- Pd2GeO6 (C2/m), negative charge carriers (e⁻): HSE06 + spin-orbit coupling 900 K Seebeck coefficient when doped to 1e+18 carriers per cubic centimeter -700 uV/K, 900 K Seebeck coefficient when doped to 1e+19 carriers per cubic centimeter -502 uV/K, 900 K Seebeck coefficient when doped to 1e+20 carriers per cubic centimeter -311 uV/K, 900 K Seebeck coefficient when doped to 1e+21 carriers per cubic centimeter -160 uV/K